Computed values

La2Y3Ni2 (space group C2/m), (010) surface, ending in La2Y3Ni2 over La2Y3Ni2 / DFT (r2SCAN) / outer atoms move out from slab middle (Ni): -0.29 Å / outer atoms move out from slab middle (La): 0.05 Å
β-stannous fluoride(101) (space group P212121), outermost layer Sn, subsurface F, from the bulk band edges / DFT (r2SCAN) / electron affinity: 2.23 eV
Fe11Si(100) (space group Cmmm), outermost layer Fe11Si, subsurface Fe11Si / DFT (r2SCAN) / outer atoms move out from slab middle (Fe): -0.01 Å / outer atoms move out from slab middle (Si): -0.01 Å
AlNZr3(010) (space group Cmcm), outermost layer half a layer of Al, subsurface 2 Zr / DFT (r2SCAN) / work function: 4.73 eV
PdF4 (palladium tetrafluoride) (space group Fdd2), palladium self-interstitial / r2SCAN with HSE06 band edges (remark: further charges may be stable) / transition level above valence band (+2/+1): 1.06 eV / transition level below conduction band (+2/+1): 1.92 eV / transition level above valence band (+1/0): 1.94 eV / transition level below conduction band (+1/0): 1.03 eV
Cd2Hg2MgSe5 (space group I-4m2) / r2SCAN+rVV10 / theoretical least direct gap with spin-orbit coupling: 0.41 eV
F13Hf2Na5 (space group C2/m), hydrogen at an interstitial site / r2SCAN with HSE06 band edges / transition level above valence band (+1/-1): 5.89 eV / transition level below conduction band (+1/-1): 3.13 eV
Nb6Ni16Si7(110) (space group Fm-3m), outermost layer Nb2Ni8Si3, subsurface 2 Ni and, on the other side, outermost layer 2 Ni, subsurface 2 Nb / DFT (r2SCAN) / mean surface energy: 2.50 J/m² / mean tensile surface stress averaged over directions: 2.5 N/m
NOS2Y3 (space group C2/m), nitrogen-on-sulfur antisite, 4i site at (0.22, 0, 0.15) / hybrid DFT (HSE06) / transition level above valence band (0/-1): 0.90 eV / transition level below conduction band (0/-1): 2.33 eV
Ag7PS6 (space group P213), (110) surface, ending in AgS2 over 2 Ag / DFT (r2SCAN) / surface energy: 0.33 J/m2
GaP (gallium phosphide), substitutional zinc impurity at the gallium site complexed with a gallium vacancy / DFT (r2SCAN) (remark: Zn_Ga–v_Ga can rearrange into a lower defect; v_Ga can rearrange into a lower defect) / binding energy (positive if they attract) (Zn_Ga(-1) + v_Ga(-2) → Zn_Ga–v_Ga(-3)): -0.42 eV / binding energy (positive if they attract) (Zn_Ga(-1) + v_Ga(-3) → Zn_Ga–v_Ga(-4)): -0.99 eV
Bi2O2(TeO3) (space group Aem2), Sn on Bi's site, site 4c at 0.38 0.25 0.48 / r2SCAN+rVV10 with HSE06 band edges / transition level above valence band (+1/-1): 2.17 eV / transition level below conduction band (+1/-1): 0.97 eV